Calculated properties

[PBEsol] CaLi2O4Si [P3121], +2.4% uniaxial strain along [0001]: strain energy = 3.009 meV atom⁻¹, tension-positive uniaxial stress = 4.033 GPa
[PBE] Sn3Si5 [R3m], +2% biaxial strain in the (0001) plane, other dimensions held: strain energy = 9.374 meV atom⁻¹, mean in-plane normal stress in the tension-positive convention = 2.762 GPa
[PBEsol] Cl6Cs4Zn [Im-3m], -3% uniaxial strain along [001]: strain energy = 2.122 meV atom⁻¹, tension-positive uniaxial stress = -0.460 GPa
[PET-OMAD-S (machine-learned potential)] AlMo2Re2Zn [Cm], +3.6% biaxial strain in the (100) plane: strain energy = 27.34 meV atom⁻¹, mean in-plane normal stress in the tension-positive convention = 8.354 GPa
[WC] BiGeSbTe4, two-dimensional (2D) nanosheet, -1% biaxial strain in its plane: strain energy = 1.752 meV atom⁻¹, mean in-plane 2D stress (positive = tensile) = -1.157 N/m
[PET-OMat-S (machine-learned potential)] beta-quartz O2Si, +3% biaxial strain in the (0001) plane: strain energy = 11.41 meV atom⁻¹, mean in-plane normal stress in the tension-positive convention = 4.253 GPa
[PET-MAD-S 1.6 (machine-learned potential)] Al2NiRu [Cmmm], +3% uniaxial strain along [100]: strain energy = 8.753 meV atom⁻¹, tension-positive uniaxial stress = 7.241 GPa
[MACE-MPA-0 (machine-learned potential)] monoclinic BaBiO3 [C2/m], -1.2% biaxial strain in the (010) plane: strain energy = 3.152 meV atom⁻¹, mean in-plane normal stress in the tension-positive convention = -2.488 GPa
[SevenNet-0+D3(BJ) (machine-learned potential)] Hf2S6Zr [R-3], +2% biaxial strain in the (0001) plane: strain energy = 8.260 meV atom⁻¹, mean in-plane normal stress in the tension-positive convention = 3.018 GPa
[GFN1-xTB (tight binding)] Ge [P43212], +1.5% uniaxial strain along [110]: strain energy = 1.409 meV atom⁻¹, tension-positive uniaxial stress = 1.347 GPa
[GFN1-xTB (tight binding)] AsGa2P [Pmn21], -2% biaxial strain in the (001) plane: strain energy = 5.882 meV atom⁻¹, mean in-plane normal stress in the tension-positive convention = -2.073 GPa
[EAM (force field)] Fe6CoNi [Amm2], +1% biaxial strain in the (001) plane: strain energy = 2.271 meV atom⁻¹, mean in-plane normal stress in the tension-positive convention = 3.073 GPa
[PET-OMAD-S (machine-learned potential)] GeHfO8Si2 [Pm], +3% biaxial strain in the (010) plane, other dimensions held: strain energy = 26.08 meV atom⁻¹, mean in-plane normal stress in the tension-positive convention = 13.58 GPa
[SevenNet-0 (machine-learned potential)] Ag3CuNi2Sn2 [P-4m2], +1.6% biaxial strain in the (001) plane: strain energy = 1.325 meV atom⁻¹, mean in-plane normal stress in the tension-positive convention = 0.760 GPa
[LDA] SnGeSi4 [P3m1], +0.75% uniaxial strain along [1-100]: strain energy = 0.536 meV atom⁻¹, tension-positive uniaxial stress = 1.044 GPa
[PET-OMat-S (machine-learned potential)] AlHfN3Ti3 [P-3m1], +3.6% uniaxial strain along [0001], other dimensions held: strain energy = 14.75 meV atom⁻¹, tension-positive uniaxial stress = 10.59 GPa